[optB88-vdW] Pd₃SeS₅ in R3, No. 146, biaxial ε∥ = -1%, (0001) plane: density of states within about 0.2 eV of the Fermi level = 0.325 states/eV per atom
[r²SCAN] Fe2Ir2Pd3 in R3m: density of states within about 0.2 eV of the Fermi level = 1.009 states/eV per atom, spin polarisation near the Fermi level = -1.23 %, largest spin moment on one atom = 3.273 μB